Task: estimate the r²SCAN+rVV10 result for tetragonal AgZn$_{2}$GaTe$_{4}$ in I$\bar{4}$2m, No. 121.
Answer: r.m.s. amplitude of thermal vibration of Te along the c-axis at T = 298 K 0.113 Å and root mean square atomic displacement (Te, ⊥ c, 298 K) 0.111 Å

Q: What does r²SCAN+rVV10 give for rhombohedral YInTeSe in R3m, No. 160?
A: The r.m.s. amplitude of thermal vibration of Se along the c-axis at T = 298 K is 0.119 Å and the root mean square atomic displacement (Se, ⊥ c, 298 K) is 0.108 Å.

Q: What does r²SCAN+U give for tetragonal NiRhTeO$_{6}$ in P4$_{2}$nm, No. 102?
A: The r.m.s. amplitude of thermal vibration of Ni along the c-axis at T = 298 K is 0.053 Å, the root mean square atomic displacement (Ni, ⊥ c, 298 K) is 0.062 Å, the r.m.s. amplitude of thermal vibration of Rh along the c-axis at T = 298 K is 0.045 Å, the root mean square atomic displacement (Rh, ⊥ c, 298 K) is 0.049 Å, the r.m.s. amplitude of thermal vibration of Te along the c-axis at T = 298 K is 0.046 Å and the root mean square atomic displacement (Te, ⊥ c, 298 K) is 0.050 Å.

Q: What does DFT (r2SCAN) give for orthorhombic BeSiAsP in I2$_{1}$2$_{1}$2$_{1}$, No. 24?
A: The root mean square displacement (RMSD) of Be along the crystallographic a axis at 298 K is 0.088 Å, the root mean square displacement (RMSD) of Be along the crystallographic b axis at 298 K is 0.088 Å, the r.m.s. amplitude of thermal vibration of Be along the c-axis at T = 298 K is 0.088 Å, the root mean square displacement (RMSD) of Si along the crystallographic a axis at 298 K is 0.074 Å, the root mean square displacement (RMSD) of Si along the crystallographic b axis at 298 K is 0.074 Å and the r.m.s. amplitude of thermal vibration of Si along the c-axis at T = 298 K is 0.074 Å.

Task: estimate the r²SCAN+rVV10 result for orthorhombic KHo$_{2}$CuSe$_{4}$ in Cmcm, No. 63.
Answer: root mean square displacement (RMSD) of Cu along the crystallographic a axis at 298 K 0.120 Å, root mean square displacement (RMSD) of Cu along the crystallographic b axis at 298 K 0.120 Å, r.m.s. amplitude of thermal vibration of Cu along the c-axis at T = 298 K 0.112 Å, root mean square displacement (RMSD) of Se along the crystallographic a axis at 298 K 0.088 Å, root mean square displacement (RMSD) of Se along the crystallographic b axis at 298 K 0.098 Å and r.m.s. amplitude of thermal vibration of Se along the c-axis at T = 298 K 0.103 Å

Q: What does r²SCAN+rVV10 give for orthorhombic YbBr$_{2}$ in Pbcn, No. 60?
A: The root mean square displacement (RMSD) of Yb along the crystallographic a axis at 298 K is 0.143 Å, the root mean square displacement (RMSD) of Yb along the crystallographic b axis at 298 K is 0.134 Å, the r.m.s. amplitude of thermal vibration of Yb along the c-axis at T = 298 K is 0.133 Å, the root mean square displacement (RMSD) of Br along the crystallographic a axis at 298 K is 0.164 Å, the root mean square displacement (RMSD) of Br along the crystallographic b axis at 298 K is 0.160 Å and the r.m.s. amplitude of thermal vibration of Br along the c-axis at T = 298 K is 0.153 Å.

Task: estimate the r²SCAN+rVV10 result for orthorhombic TlCdBr$_{3}$ in Pnma, No. 62.
Answer: root mean square displacement (RMSD) of Tl along the crystallographic a axis at 298 K 0.204 Å, root mean square displacement (RMSD) of Tl along the crystallographic b axis at 298 K 0.167 Å, r.m.s. amplitude of thermal vibration of Tl along the c-axis at T = 298 K 0.174 Å, root mean square displacement (RMSD) of Cd along the crystallographic a axis at 298 K 0.161 Å, root mean square displacement (RMSD) of Cd along the crystallographic b axis at 298 K 0.127 Å and r.m.s. amplitude of thermal vibration of Cd along the c-axis at T = 298 K 0.148 Å

Task: estimate the r²SCAN+U result for monoclinic BiCo$_{2}$BP$_{2}$O$_{10}$ in P2$_{1}$/m, No. 11.
Answer: root mean square displacement (RMSD) of O along the crystallographic a axis at 298 K 0.082 Å, root mean square displacement (RMSD) of O along the crystallographic b axis at 298 K 0.084 Å and r.m.s. amplitude of thermal vibration of O along the c-axis at T = 298 K 0.084 Å

Task: estimate the DFT (r2SCAN) result for rhombohedral NaBa$_{3}$RuO$_{6}$ in R$\bar{3}$c, No. 167.
Answer: r.m.s. amplitude of thermal vibration of Na along the c-axis at T = 298 K 0.086 Å, root mean square atomic displacement (Na, ⊥ c, 298 K) 0.108 Å, r.m.s. amplitude of thermal vibration of Ba along the c-axis at T = 298 K 0.084 Å, root mean square atomic displacement (Ba, ⊥ c, 298 K) 0.082 Å, r.m.s. amplitude of thermal vibration of Ru along the c-axis at T = 298 K 0.063 Å and root mean square atomic displacement (Ru, ⊥ c, 298 K) 0.062 Å

Task: estimate the DFT (r2SCAN) result for SrCaN2 in C2/m.
Answer: root mean square displacement (RMSD) of Sr along the crystallographic a axis at 298 K 0.099 Å, root mean square displacement (RMSD) of Sr along the crystallographic b axis at 298 K 0.087 Å, r.m.s. amplitude of thermal vibration of Sr along the c-axis at T = 298 K 0.092 Å, root mean square displacement (RMSD) of Ca along the crystallographic a axis at 298 K 0.100 Å, root mean square displacement (RMSD) of Ca along the crystallographic b axis at 298 K 0.090 Å and r.m.s. amplitude of thermal vibration of Ca along the c-axis at T = 298 K 0.086 Å

Q: What does r²SCAN+U give for monoclinic SrVO$_{3}$ in P2$_{1}$/m, No. 11?
A: The root mean square displacement (RMSD) of Sr along the crystallographic a axis at 298 K is 0.100 Å, the root mean square displacement (RMSD) of Sr along the crystallographic b axis at 298 K is 0.078 Å, the r.m.s. amplitude of thermal vibration of Sr along the c-axis at T = 298 K is 0.093 Å, the root mean square displacement (RMSD) of V along the crystallographic a axis at 298 K is 0.080 Å, the root mean square displacement (RMSD) of V along the crystallographic b axis at 298 K is 0.069 Å and the r.m.s. amplitude of thermal vibration of V along the c-axis at T = 298 K is 0.078 Å.

Task: estimate the DFT (r2SCAN) result for double perovskite Sm$_{2}$MgIrO$_{6}$.
Answer: root mean square displacement (RMSD) of Sm along the crystallographic a axis at 298 K 0.071 Å, root mean square displacement (RMSD) of Sm along the crystallographic b axis at 298 K 0.065 Å, r.m.s. amplitude of thermal vibration of Sm along the c-axis at T = 298 K 0.071 Å, root mean square displacement (RMSD) of Mg along the crystallographic a axis at 298 K 0.070 Å, root mean square displacement (RMSD) of Mg along the crystallographic b axis at 298 K 0.069 Å and r.m.s. amplitude of thermal vibration of Mg along the c-axis at T = 298 K 0.068 Å

Q: What does r²SCAN+rVV10 give for orthorhombic Ba$_{2}$CdS$_{3}$ in Pnma, No. 62?
A: The root mean square displacement (RMSD) of Ba along the crystallographic a axis at 298 K is 0.103 Å, the root mean square displacement (RMSD) of Ba along the crystallographic b axis at 298 K is 0.095 Å, the r.m.s. amplitude of thermal vibration of Ba along the c-axis at T = 298 K is 0.103 Å, the root mean square displacement (RMSD) of Cd along the crystallographic a axis at 298 K is 0.101 Å, the root mean square displacement (RMSD) of Cd along the crystallographic b axis at 298 K is 0.102 Å and the r.m.s. amplitude of thermal vibration of Cd along the c-axis at T = 298 K is 0.108 Å.

Q: What does DFT (r2SCAN) give for tetragonal YCoC in P4$_{2}$/mmc, No. 131?
A: The r.m.s. amplitude of thermal vibration of Y along the c-axis at T = 298 K is 0.065 Å, the root mean square atomic displacement (Y, ⊥ c, 298 K) is 0.074 Å, the r.m.s. amplitude of thermal vibration of Co along the c-axis at T = 298 K is 0.086 Å, the root mean square atomic displacement (Co, ⊥ c, 298 K) is 0.072 Å, the r.m.s. amplitude of thermal vibration of C along the c-axis at T = 298 K is 0.080 Å and the root mean square atomic displacement (C, ⊥ c, 298 K) is 0.070 Å.

Q: What does DFT (r2SCAN) give for trigonal LiPdAlF$_{6}$ in P$\bar{3}$1c, No. 163?
A: The r.m.s. amplitude of thermal vibration of Li along the c-axis at T = 298 K is 0.135 Å, the root mean square atomic displacement (Li, ⊥ c, 298 K) is 0.104 Å, the r.m.s. amplitude of thermal vibration of Pd along the c-axis at T = 298 K is 0.070 Å, the root mean square atomic displacement (Pd, ⊥ c, 298 K) is 0.074 Å, the r.m.s. amplitude of thermal vibration of Al along the c-axis at T = 298 K is 0.079 Å and the root mean square atomic displacement (Al, ⊥ c, 298 K) is 0.073 Å.

Q: What does r²SCAN+U give for rhombohedral Sr$_{3}$Mn$_{2}$O$_{6}$ in R$\bar{3}$c, No. 167?
A: The r.m.s. amplitude of thermal vibration of Sr along the c-axis at T = 298 K is 0.073 Å, the root mean square atomic displacement (Sr, ⊥ c, 298 K) is 0.072 Å, the r.m.s. amplitude of thermal vibration of Mn along the c-axis at T = 298 K is 0.060 Å, the root mean square atomic displacement (Mn, ⊥ c, 298 K) is 0.070 Å, the r.m.s. amplitude of thermal vibration of O along the c-axis at T = 298 K is 0.076 Å and the root mean square atomic displacement (O, ⊥ c, 298 K) is 0.081 Å.

Task: estimate the DFT (r2SCAN) result for orthorhombic Sr$_{2}$YCu$_{2}$AlO$_{7}$ in Ima2, No. 46.
Answer: root mean square displacement (RMSD) of O along the crystallographic a axis at 298 K 0.095 Å, root mean square displacement (RMSD) of O along the crystallographic b axis at 298 K 0.089 Å and r.m.s. amplitude of thermal vibration of O along the c-axis at T = 298 K 0.087 Å

Q: What does DFT (r2SCAN) give for YSc(BO3)2 in R-3?
A: The r.m.s. amplitude of thermal vibration of Y along the c-axis at T = 298 K is 0.069 Å, the root mean square atomic displacement (Y, ⊥ c, 298 K) is 0.077 Å, the r.m.s. amplitude of thermal vibration of Sc along the c-axis at T = 298 K is 0.070 Å, the root mean square atomic displacement (Sc, ⊥ c, 298 K) is 0.068 Å, the r.m.s. amplitude of thermal vibration of B along the c-axis at T = 298 K is 0.079 Å and the root mean square atomic displacement (B, ⊥ c, 298 K) is 0.069 Å.

Task: estimate the DFT (r2SCAN) result for tetragonal CaZnGe$_{2}$N$_{4}$ in I$\bar{4}$, No. 82.
Answer: r.m.s. amplitude of thermal vibration of N along the c-axis at T = 298 K 0.089 Å and root mean square atomic displacement (N, ⊥ c, 298 K) 0.074 Å

Q: What does DFT (r2SCAN) give for CuNbO3F in P-1?
A: The root mean square displacement (RMSD) of Cu along the crystallographic a axis at 298 K is 0.107 Å, the root mean square displacement (RMSD) of Cu along the crystallographic b axis at 298 K is 0.098 Å, the r.m.s. amplitude of thermal vibration of Cu along the c-axis at T = 298 K is 0.067 Å, the root mean square displacement (RMSD) of Nb along the crystallographic a axis at 298 K is 0.063 Å, the root mean square displacement (RMSD) of Nb along the crystallographic b axis at 298 K is 0.075 Å and the r.m.s. amplitude of thermal vibration of Nb along the c-axis at T = 298 K is 0.063 Å.

Task: estimate the r²SCAN+U result for triclinic AgFeV$_{2}$O$_{7}$ in P$\bar{1}$, No. 2.
Answer: root mean square displacement (RMSD) of V along the crystallographic a axis at 298 K 0.076 Å, root mean square displacement (RMSD) of V along the crystallographic b axis at 298 K 0.082 Å, r.m.s. amplitude of thermal vibration of V along the c-axis at T = 298 K 0.072 Å, root mean square displacement (RMSD) of O along the crystallographic a axis at 298 K 0.115 Å, root mean square displacement (RMSD) of O along the crystallographic b axis at 298 K 0.113 Å and r.m.s. amplitude of thermal vibration of O along the c-axis at T = 298 K 0.117 Å

Q: What does DFT (r2SCAN) give for monoclinic CsMgPO$_{4}$ in P2$_{1}$/c, No. 14?
A: The root mean square displacement (RMSD) of Cs along the crystallographic a axis at 298 K is 0.155 Å, the root mean square displacement (RMSD) of Cs along the crystallographic b axis at 298 K is 0.143 Å, the r.m.s. amplitude of thermal vibration of Cs along the c-axis at T = 298 K is 0.151 Å, the root mean square displacement (RMSD) of Mg along the crystallographic a axis at 298 K is 0.101 Å, the root mean square displacement (RMSD) of Mg along the crystallographic b axis at 298 K is 0.108 Å and the r.m.s. amplitude of thermal vibration of Mg along the c-axis at T = 298 K is 0.106 Å.

Task: estimate the r²SCAN+U result for tetragonal MnZrSnO$_{6}$ in P4$_{2}$nm, No. 102.
Answer: r.m.s. amplitude of thermal vibration of Mn along the c-axis at T = 298 K 0.050 Å, root mean square atomic displacement (Mn, ⊥ c, 298 K) 0.055 Å, r.m.s. amplitude of thermal vibration of Zr along the c-axis at T = 298 K 0.054 Å, root mean square atomic displacement (Zr, ⊥ c, 298 K) 0.068 Å, r.m.s. amplitude of thermal vibration of Sn along the c-axis at T = 298 K 0.050 Å and root mean square atomic displacement (Sn, ⊥ c, 298 K) 0.059 Å

Task: estimate the r²SCAN+rVV10 result for tetragonal FrLiPo in P4/nmm, No. 129.
Answer: r.m.s. amplitude of thermal vibration of Fr along the c-axis at T = 298 K 0.160 Å, root mean square atomic displacement (Fr, ⊥ c, 298 K) 0.160 Å, r.m.s. amplitude of thermal vibration of Li along the c-axis at T = 298 K 0.168 Å, root mean square atomic displacement (Li, ⊥ c, 298 K) 0.174 Å, r.m.s. amplitude of thermal vibration of Po along the c-axis at T = 298 K 0.148 Å and root mean square atomic displacement (Po, ⊥ c, 298 K) 0.134 Å

Task: estimate the DFT (r2SCAN) result for Dy3TaO7 in C2221.
Answer: root mean square displacement (RMSD) of O along the crystallographic a axis at 298 K 0.100 Å, root mean square displacement (RMSD) of O along the crystallographic b axis at 298 K 0.084 Å and r.m.s. amplitude of thermal vibration of O along the c-axis at T = 298 K 0.079 Å

Q: What does r²SCAN+U give for monoclinic Y$_{2}$NiRhO$_{6}$ in P2$_{1}$/c, No. 14?
A: The root mean square displacement (RMSD) of Rh along the crystallographic a axis at 298 K is 0.056 Å, the root mean square displacement (RMSD) of Rh along the crystallographic b axis at 298 K is 0.053 Å, the r.m.s. amplitude of thermal vibration of Rh along the c-axis at T = 298 K is 0.056 Å, the root mean square displacement (RMSD) of O along the crystallographic a axis at 298 K is 0.077 Å, the root mean square displacement (RMSD) of O along the crystallographic b axis at 298 K is 0.075 Å and the r.m.s. amplitude of thermal vibration of O along the c-axis at T = 298 K is 0.080 Å.

Q: What does r²SCAN+rVV10 give for orthorhombic Sr$_{5}$Al$_{2}$As$_{6}$ in Pbam, No. 55?
A: The root mean square displacement (RMSD) of As along the crystallographic a axis at 298 K is 0.088 Å, the root mean square displacement (RMSD) of As along the crystallographic b axis at 298 K is 0.092 Å and the r.m.s. amplitude of thermal vibration of As along the c-axis at T = 298 K is 0.092 Å.

Task: estimate the DFT (r2SCAN) result for NaPrTiO4 in P4/nmm.
Answer: r.m.s. amplitude of thermal vibration of Na along the c-axis at T = 298 K 0.109 Å, root mean square atomic displacement (Na, ⊥ c, 298 K) 0.160 Å, r.m.s. amplitude of thermal vibration of Pr along the c-axis at T = 298 K 0.067 Å, root mean square atomic displacement (Pr, ⊥ c, 298 K) 0.073 Å, r.m.s. amplitude of thermal vibration of Ti along the c-axis at T = 298 K 0.076 Å and root mean square atomic displacement (Ti, ⊥ c, 298 K) 0.061 Å

Task: estimate the DFT (r2SCAN) result for AlCr3VS8 in R3m.
Answer: r.m.s. amplitude of thermal vibration of S along the c-axis at T = 298 K 0.082 Å and root mean square atomic displacement (S, ⊥ c, 298 K) 0.082 Å

Task: estimate the DFT (r2SCAN) result for triclinic AgRh(PO$_{4}$)$_{2}$ in P$\bar{1}$, No. 2.
Answer: root mean square displacement (RMSD) of P along the crystallographic a axis at 298 K 0.066 Å, root mean square displacement (RMSD) of P along the crystallographic b axis at 298 K 0.067 Å, r.m.s. amplitude of thermal vibration of P along the c-axis at T = 298 K 0.076 Å, root mean square displacement (RMSD) of O along the crystallographic a axis at 298 K 0.094 Å, root mean square displacement (RMSD) of O along the crystallographic b axis at 298 K 0.095 Å and r.m.s. amplitude of thermal vibration of O along the c-axis at T = 298 K 0.092 Å

Task: estimate the r²SCAN+rVV10 result for monoclinic Tl$_{3}$BSe$_{3}$ in P2$_{1}$/m, No. 11.
Answer: root mean square displacement (RMSD) of Se along the crystallographic a axis at 298 K 0.176 Å, root mean square displacement (RMSD) of Se along the crystallographic b axis at 298 K 0.153 Å and r.m.s. amplitude of thermal vibration of Se along the c-axis at T = 298 K 0.186 Å

Q: What does r²SCAN+U give for K2NiF4-type SrLaCoO$_{4}$ in I4mm, No. 107?
A: The r.m.s. amplitude of thermal vibration of O along the c-axis at T = 298 K is 0.079 Å and the root mean square atomic displacement (O, ⊥ c, 298 K) is 0.080 Å.